Formula; Symmetry; Method; net spin moment [μB per atom]
monoclinic CuVTiO4; C2/m, No. 12; PBE+U; 0.00